First-principles data

1. Sn3GeO4 (No. 12): rev-vdW-DF2 mean electron effective mass 0.30 electron masses
2. CsRbAgInCl6 (F-43m): DFT-PBE mean electron effective mass 0.27 electron masses
3. SnSe, nanosheet, isotropic in-plane strain of -2%: revPBE (remark: doubtful: the cell's symmetry or starting geometry may have kept it from a lower structure) mean electron effective mass 0.12 electron masses
4. HgZn3S2Se2 (P3m1): DFT (LDA) mean electron effective mass 0.08 electron masses
5. YSbO4 (No. 141): SCAN mean electron effective mass 0.42 electron masses
6. Ca3Mn2O7 (Cmc21): DFT-PBEsol mean electron effective mass 0.62 electron masses
7. Al3InN4 (No. 8), under uniaxial strain of -1.5% in the [010] direction: DFT (r2SCAN) mean electron effective mass 0.26 electron masses
8. Mg5S4Te (No. 119): DFT (r2SCAN) mean electron effective mass 0.31 electron masses
9. AuLi7O4 (No. 166), 4 GPa: DFT-PBE (remark: doubtful: the result may have an error that comes from the set-up or the analysis) mean electron effective mass 1.21 electron masses
10. ScYO3 (No. 12): DFT-PBEsol (remark: doubtful) mean electron effective mass 1.77 electron masses
11. MoWO6 (No. 99), under uniaxial strain of -2.4% in the [110] direction: GLLB-SC (remark: doubtful: the cells may differ in a second way, such as a distortion that only some of them made, so their differences needn't come from the stated change) mean electron effective mass 0.38 electron masses
12. GeSi5N8 (Pm), -1% biaxial strain in the (010) plane: rev-vdW-DF2 mean electron effective mass 0.49 electron masses
13. Sc2AlGaO6 (No. 148), 15 GPa: DFT-PBEsol mean electron effective mass 2.58 electron masses
14. LiAgF2 (No. 166), under uniaxial strain of -1% in the [1-100] direction: RPBE mean electron effective mass 1.06 electron masses
15. BaPbHf2O6 (No. 123): r2SCAN+rVV10 mean electron effective mass 0.81 electron masses
16. CaCdSSe (No. 25): DFT (LDA) mean electron effective mass 0.22 electron masses
17. BaSrHf2O6 (No. 123), 12 GPa: DFT (LDA) mean electron effective mass 0.42 electron masses
18. In3GaTe2Se2 (No. 156): r2SCAN+D3(BJ) mean electron effective mass 0.11 electron masses
19. Ba2ZrTiO6 (No. 25), (001) biaxial strain, ε = -0.75%: DFT-PBE mean electron effective mass 0.73 electron masses
20. GeSiO4 (No. 173), under uniaxial strain of -1.5% in the [0001] direction: DFT-PBEsol mean electron effective mass 0.56 electron masses
21. Ca4Se3Te (No. 8): DFT-PBE mean electron effective mass 0.30 electron masses
22. HfTiO4 (Pc), -1.5% uniaxial strain along [001]: DFT (r2SCAN) (remark: doubtful) mean electron effective mass 2.95 electron masses
23. Sc2Ga2AlN5 (R3m): DFT-PBEsol mean electron effective mass 0.35 electron masses
24. Ga5AlP5As (No. 8), (001) biaxial strain, ε = -1%: DFT (LDA) (remark: doubtful) mean electron effective mass 0.23 electron masses